Computed values

crystal	space group	case	method	remark	IP [eV]	experimental value
3R-MoSSe	R3m, no. 160	isolated sheet, 2 layers thick	HSE06	doubtful	4.86	-
BN	-	neutral V(B) in a sheet, supercell of 32 atoms	RPBE	-	5.78	-
ordered GaTe0.5Se0.5	P3m1, no. 156	isolated sheet, 3 layers thick	PBE+D3(BJ)	doubtful	4.47	-
ZB GaAs(110)	-	16.1 Å thick film	HSE06@PBE	-	5.25	ionisation energy = 5.5 eV (zinc blende, single crystal, (110) face, cleaved in UHV)
tetragonal SrHfO3(100)	-	5.7 Å thick film	HSE06@PBE	-	6.51	-
B3P2N	Cmcm	sheet, 1 layer	rev-vdW-DF2	-	4.55	-
Cd2SSe	R3m	(11-20) surface, 4.2 Å film	PBEsol	-	5.85	-
BaFe2OS2(100)	Pmmn, no. 59	5.8 Å thick film	PBEsol	-	3.63	-
HfO2	-	(100)-oriented slab, around 10 Å in thickness	r2SCAN+rVV10	-	8.09	-
brucite-type CdH2O2	-	isolated sheet, 3 layers thick	optB88-vdW	-	4.54	-
YAlN2	R-3m	(11-20) surface, 8.0 Å film	PBEsol	-	3.17	-
In3AsSb2(100)	I-4m2, no. 119	4.5 Å thick film	WC	-	4.74	-
Sb2S2BrI	-	isolated sheet	HSE06@PBE	-	6.05	-
SiGe	R-3m	(11-20) surface, 5.9 Å film, hydrogen-capped	HSE06@PBE	-	5.09	-
Sn3Se5S	-	isolated sheet	HSE06@PBE	doubtful	6.47	-
Cs2NaBr3(11-20)	P-3m1, no. 164	7.1 Å thick film	PBEsol	-	5.33	-
Bi5SbTe9	Cm, no. 8	isolated sheet, 2 layers thick	r2SCAN+D3(BJ)	doubtful	5.18	-
ZrPt3Se8	-	isolated sheet	PBE	-	5.48	-
MnBi2Te4	R-3m	sheet, 2 layers	revTPSS	-	4.65	-
BiSb3Te6	Pm, no. 6	isolated sheet, 2 layers thick	PBEsol+D3	-	4.84	-
ordered InSe0.5S0.5	R3m, no. 160	isolated sheet, 2 layers thick	HSE06@PBE	doubtful	6.10	-
Sc2GeHfO7	Cm	(010) surface, 8.8 Å film	BLYP	-	6.58	-
InGaO3(10-11)	R-3, no. 148	8.6 Å thick film	HSE06@PBE	-	7.81	-
AlBN2(11-20)	R3m, no. 160	8.6 Å thick film	PBE	-	5.03	-
In2GaAlAs4	Cm	(010) surface, 6.3 Å film	PBE	-	5.05	-
SnBiSbTe4	R3m, no. 160	isolated sheet, 2 layers thick	rev-vdW-DF2	doubtful	4.96	-
Al2PAs	R3m	(11-20) surface, 11.8 Å film	PBEsol	-	5.51	-
ordered PbS0.5Se0.5(10-10)	R-3m, no. 166	6.1 Å thick film	PBEsol	-	4.34	-
InGaTeSe	-	sheet	LDA	doubtful	5.55	-
Cd2SeTe	P3m1	(11-20) surface, 4.5 Å film	PBE	-	5.71	-
zincblende ZnO(110)	-	8.0 Å thick film	LDA	-	6.25	ZnO (P63mc): ionisation energy = 8 eV (approximate)
CrI3	-	isolated sheet	r²SCAN	-	5.99	-